Computed values

- GeBiSbTe₄ in C2/m, No. 12, biaxial ε∥ = +1%, (010) plane: r2SCAN distance from Ge to its farthest first-shell neighbor 2.997 Å, strain perpendicular to the (010) plane -0.866 %
- wurtzite-derived MgGeN₂, uniaxial strain ∥ [001]: -0.75%: PBEsol distance from Ge to its farthest first-shell neighbor 1.875 Å, average transverse strain 0.174 %
- Re₄Y₂SiGeC₂ in Amm2, No. 38, biaxial ε∥ = +0.8%, (001) plane: PBEsol distance from Ge to its farthest first-shell neighbor 2.531 Å, strain perpendicular to the (001) plane -0.683 %
- Y₂GeO₅ in C2/c, No. 15, biaxial ε∥ = -0.8%, (001) plane: PBE distance from Ge to its farthest first-shell neighbor 1.782 Å, strain perpendicular to the (001) plane 1.041 %
- Ni₂Pd₂GeSi₃ in Pm, No. 6, biaxial ε∥ = +1.5%, (010) plane: r2SCAN distance from Ge to its farthest first-shell neighbor 2.744 Å, strain perpendicular to the (010) plane -2.349 %
- GeSiN₂O in Cm, No. 8, biaxial ε∥ = -1.5%, (100) plane: PBEsol distance from Ge to its farthest first-shell neighbor 1.838 Å, strain perpendicular to the (100) plane 0.302 %
- GeSi₂C₂Sn in Imm2, No. 44, uniaxial strain ∥ [010]: +1%: PBEsol distance from Ge to its farthest first-shell neighbor 2.470 Å, average transverse strain -0.195 %
- GeSi3O8 in C2, +1% biaxial strain in the (001) plane: r2SCAN distance from Ge to its farthest first-shell neighbor 1.739 Å